Computed values

Within HSE06 with spin-orbit coupling, SbSiTe3 (space group R-3, #148) is found to have an E_inv (HSE06, negative for inverted bands) of 0.43 eV, a HSE06 band gap including spin–orbit coupling of 0.43 eV and a topologically nontrivial band gap calculated with HSE06 of 0.00 eV.
Within HSE06 with spin-orbit coupling, InGeTe (space group R-3m, #166) is found to have an E_inv (HSE06, negative for inverted bands) of -0.32 eV, a HSE06 band gap including spin–orbit coupling of 0.02 eV and a topologically nontrivial band gap calculated with HSE06 of 0.02 eV.
Within HSE06 with spin-orbit coupling, Bi2As2S3 (space group R-3m, #166) is found to have an E_inv (HSE06, negative for inverted bands) of -1.23 eV, a HSE06 band gap including spin–orbit coupling of 0.19 eV and a topologically nontrivial band gap calculated with HSE06 of 0.00 eV.
Sn3S2Cl2 (space group C2/m, #12) was studied in HSE06 with spin-orbit coupling, where its E_inv (HSE06, negative for inverted bands) equals 1.93 eV, its HSE06 band gap including spin–orbit coupling equals 1.34 eV and its topologically nontrivial band gap calculated with HSE06 equals 0.00 eV.
Within HSE06 with spin-orbit coupling, Sb4Te3 (space group R-3m, #166) is found to have an E_inv (HSE06, negative for inverted bands) of -1.09 eV.
Within HSE06 with spin-orbit coupling, PbSb2Te4 (space group R-3m, #166) is found to have an E_inv (HSE06, negative for inverted bands) of -0.17 eV, a HSE06 band gap including spin–orbit coupling of 0.16 eV and a topologically nontrivial band gap calculated with HSE06 of 0.16 eV.
Within HSE06 with spin-orbit coupling, BaS (space group Pm-3m) is found to have an E_inv (HSE06, negative for inverted bands) of 2.51 eV, a HSE06 band gap including spin–orbit coupling of 2.48 eV and a topologically nontrivial band gap calculated with HSE06 of 0.00 eV.
Within HSE06 with spin-orbit coupling, ordered Ba0.5Sr0.5O (space group R-3m, #166) is found to have an E_inv (HSE06, negative for inverted bands) of 3.93 eV, a HSE06 band gap including spin–orbit coupling of 3.93 eV and a topologically nontrivial band gap calculated with HSE06 of 0.00 eV.
Within HSE06 with spin-orbit coupling, barium triselenide (space group P-421m, #113) is found to have an E_inv (HSE06, negative for inverted bands) of 1.99 eV, a HSE06 band gap including spin–orbit coupling of 1.81 eV and a topologically nontrivial band gap calculated with HSE06 of 0.00 eV.
Within HSE06 with spin-orbit coupling, Ge2S (space group Cmcm) is found to have an E_inv (HSE06, negative for inverted bands) of 0.15 eV, a HSE06 band gap including spin–orbit coupling of 0.15 eV and a topologically nontrivial band gap calculated with HSE06 of 0.00 eV.
Within HSE06 with spin-orbit coupling, silver fluoride (space group Pm-3m, #221) is found to have an E_inv (HSE06, negative for inverted bands) of 2.04 eV, a HSE06 band gap including spin–orbit coupling of 1.18 eV and a topologically nontrivial band gap calculated with HSE06 of 0.00 eV.
SbTe (space group P-3m1, #164) was studied in HSE06 with spin-orbit coupling, where its E_inv (HSE06, negative for inverted bands) equals -0.40 eV, its HSE06 band gap including spin–orbit coupling equals 0.00 eV and its topologically nontrivial band gap calculated with HSE06 equals 0.00 eV.
Within HSE06 with spin-orbit coupling, BiInSeS2 (space group P21/m, #11) is found to have an E_inv (HSE06, negative for inverted bands) of 1.46 eV, a HSE06 band gap including spin–orbit coupling of 1.39 eV and a topologically nontrivial band gap calculated with HSE06 of 0.00 eV.
Within HSE06 with spin-orbit coupling, Si2Te (space group Cmcm, #63) is found to have an E_inv (HSE06, negative for inverted bands) of 0.43 eV, a HSE06 band gap including spin–orbit coupling of 0.03 eV and a topologically nontrivial band gap calculated with HSE06 of 0.00 eV.
BiScS2 (space group C2/c) was studied in HSE06 with spin-orbit coupling, where its E_inv (HSE06, negative for inverted bands) equals -0.74 eV, its HSE06 band gap including spin–orbit coupling equals 0.00 eV and its topologically nontrivial band gap calculated with HSE06 equals 0.00 eV.
AgSe (space group C2/m, #12) was studied in HSE06 with spin-orbit coupling, where its E_inv (HSE06, negative for inverted bands) equals 0.47 eV, its HSE06 band gap including spin–orbit coupling equals 0.00 eV and its topologically nontrivial band gap calculated with HSE06 equals 0.00 eV.
Within HSE06 with spin-orbit coupling, Bi2Sb2Se3 (space group R-3m, #166) is found to have an E_inv (HSE06, negative for inverted bands) of -1.32 eV, a HSE06 band gap including spin–orbit coupling of 0.11 eV and a topologically nontrivial band gap calculated with HSE06 of 0.00 eV.
ruthenium ditelluride (space group Pa-3, #205) was studied in HSE06 with spin-orbit coupling, where its E_inv (HSE06, negative for inverted bands) equals 0.96 eV, its HSE06 band gap including spin–orbit coupling equals 0.70 eV and its topologically nontrivial band gap calculated with HSE06 equals 0.00 eV.
Hg3BeS4 (space group I-42m, #121) was studied in HSE06 with spin-orbit coupling, where its E_inv (HSE06, negative for inverted bands) equals 1.36 eV, its HSE06 band gap including spin–orbit coupling equals 1.35 eV and its topologically nontrivial band gap calculated with HSE06 equals 0.00 eV.
chalcopyrite MgSnAs2 (space group I-42d) was studied in HSE06 with spin-orbit coupling, where its E_inv (HSE06, negative for inverted bands) equals 1.07 eV, its HSE06 band gap including spin–orbit coupling equals 1.07 eV and its topologically nontrivial band gap calculated with HSE06 equals 0.00 eV.
Within HSE06 with spin-orbit coupling, ZrGa4C4 (space group P-3m1, #164) is found to have an E_inv (HSE06, negative for inverted bands) of 1.03 eV, a HSE06 band gap including spin–orbit coupling of 0.00 eV and a topologically nontrivial band gap calculated with HSE06 of 0.00 eV.
Within HSE06 with spin-orbit coupling, Y2SeS2 (space group Immm, #71) is found to have an E_inv (HSE06, negative for inverted bands) of 3.07 eV, a HSE06 band gap including spin–orbit coupling of 2.61 eV and a topologically nontrivial band gap calculated with HSE06 of 0.00 eV.
HfTe5 (space group Cmcm) was studied in HSE06 with spin-orbit coupling, where its E_inv (HSE06, negative for inverted bands) equals -0.53 eV, its HSE06 band gap including spin–orbit coupling equals 0.00 eV and its topologically nontrivial band gap calculated with HSE06 equals 0.00 eV.
Sc4GeTe4 (space group C2/m, #12) was studied in HSE06 with spin-orbit coupling, where its E_inv (HSE06, negative for inverted bands) equals 0.61 eV, its HSE06 band gap including spin–orbit coupling equals 0.00 eV and its topologically nontrivial band gap calculated with HSE06 equals 0.00 eV.
Pt2InSe3 (space group P-3m1) was studied in HSE06 with spin-orbit coupling, spins along c, where its E_inv (HSE06, negative for inverted bands) equals 0.17 eV and its HSE06 band gap including spin–orbit coupling equals 0.00 eV.
Within HSE06 with spin-orbit coupling, half-Heusler ScPtSb is found to have an E_inv (HSE06, negative for inverted bands) of 1.12 eV and a HSE06 band gap including spin–orbit coupling of 0.78 eV.